## monoclinic CrCsP2Se4S3 in #5
r2SCAN+rVV10 results
formation energy: -0.63 eV/atom

## hexagonal Al2Ni3Ba in #191
DFT-r2SCAN results
formation energy: -0.27 eV/atom

## tetragonal Ru2YSb2 in #139
DFT-r2SCAN results
formation energy: -0.47 eV/atom

## orthorhombic RhV2Nb3 in #65
DFT-r2SCAN results
formation energy: -0.19 eV/atom

## cubic AuPd6Ba12 in #204
DFT-r2SCAN results
formation energy: -0.44 eV/atom

## tetragonal TlCs2I5 in #107
r2SCAN+rVV10 results
formation energy: -1.05 eV/atom

## monoclinic C14H10N2O in #4
r2SCAN+rVV10 results
formation energy: -0.02 eV/atom

## CaMg4Zn2 in Cmmm
DFT-r2SCAN results
formation energy: -0.13 eV/atom

## orthorhombic PtLa3O7 in #63
DFT-r2SCAN results
formation energy: -2.75 eV/atom

## tetragonal Ga3Ag5Sr2 in #115
DFT-r2SCAN results
formation energy: -0.29 eV/atom

## triclinic C18H10Cl2CuN4 in #2
r2SCAN+rVV10 results
formation energy: -0.04 eV/atom

## tetragonal Ga4MnTi in #123
DFT-r2SCAN results
formation energy: -0.22 eV/atom

## monoclinic BiLuSrBaO6 in #7
DFT-r2SCAN results
formation energy: -2.66 eV/atom

## KTlReF6 in P-31c
DFT-r2SCAN results
formation energy: -2.47 eV/atom

## orthorhombic Ga3Ba2Ge in #69
DFT-r2SCAN results
formation energy: -0.64 eV/atom

## CsYBe2Br8 in R-3
r2SCAN+rVV10 results
formation energy: -1.63 eV/atom

## C18H10Cl4N2 in P-1
r2SCAN+rVV10 results
formation energy: -0.02 eV/atom

## monoclinic GaIn3Pt in #12
DFT-r2SCAN results
formation energy: -0.28 eV/atom

## monoclinic hafnium dichloride (HfCl2) in #11
r2SCAN+rVV10 results
formation energy: -1.82 eV/atom

## monoclinic IrNb2Se6 in #12
r2SCAN+rVV10 results
formation energy: -0.76 eV/atom

## cubic CoEuCeH6 in #216
DFT-r2SCAN results
formation energy: -0.57 eV/atom

## orthorhombic Au2GeBi in #59
DFT-r2SCAN results
formation energy: 0.05 eV/atom

## tetragonal Zn2Cu4MnTi in #123
DFT-r2SCAN results
formation energy: -0.11 eV/atom

## rhombohedral Ba7AlB6O18 in #148
DFT-r2SCAN results
formation energy: -2.97 eV/atom